First-principles data

At the revM06 level, trigonal In5GaP5As in P3m1 shows a theoretical Eg of 2.37 eV. According to HSE06, GaAlN2 in R3m (at 4 GPa) has a theoretical Eg of 4.23 eV. As measured, Mg0.5Zn0.5O (alloy) has a band gap of 4.5 eV (film). At the DD-r²SCANH level, orthorhombic ordered Mg0.5Zn0.5O in Pmn21 (+0.8% biaxial strain in the (001) plane) shows a theoretical Eg of 4.71 eV. At the B1WC level, ZnHfN2 in P3m1 (at 15 GPa) shows a theoretical Eg of 3.39 eV. According to r2SCAN, LaYO3 in P3m1 (-2.25% biaxial strain in the (0001) plane) has a theoretical Eg of 4.63 eV. According to PBE0, orthorhombic InGaAlSb3 in Cmc21 has a theoretical Eg of 1.52 eV. According to HSE06, AlSiP in P3m1 (-4.5% biaxial strain in the (0001) plane, other dimensions held) has a theoretical Eg of 1.17 eV. At the OFR2 level, cubic Ir2ZnAl in Fm-3m shows a theoretical Eg of 0.00 eV. According to N12, rhombohedral LiScSn2O6 in R3 (-1.2% uniaxial strain along [0001]) has a theoretical Eg of 2.92 eV. At the LDA level, rhombohedral Hf2InN in R3m shows a theoretical Eg of 0.00 eV. According to OFR2, rhombohedral Pb2MgSnTe4 in R-3m has a theoretical Eg of 0.54 eV. According to DD-r²SCANH, orthorhombic ordered ZnSe0.4S0.4Te0.2 in Imm2 has a theoretical Eg of 2.54 eV. According to HSE06, orthorhombic NiAu2CuSn2 in Immm (at 16 GPa) has a theoretical Eg of 0.00 eV. According to r2SCAN, orthorhombic SnSi2CGe2 in Imm2 has a theoretical Eg of 0.00 eV. At the vdW-DF3-opt2 level, orthorhombic Sr2GeO4 in Ama2 shows a theoretical Eg of 3.19 eV. At the LDA level, tetragonal BaCuPF in P4/nmm shows a theoretical Eg of 0.00 eV.